Calculations on cubic YbHg (1 1 0) [Pm-3m] (7.8 Å film) with HSE yield a work function Φ of 3.1 eV.
Calculations on tetragonal Rh<sub>3</sub>Pd (1 1 0) [P4/mmm] (5.7 Å film) with GAM yield a work function Φ of 4.8 eV.